Calculated properties

r²SCAN gives Ag2CuSiS2Se2 (C2) a Cu-site bond length averaged over the 4 nearest neighbours of 2.359 Å.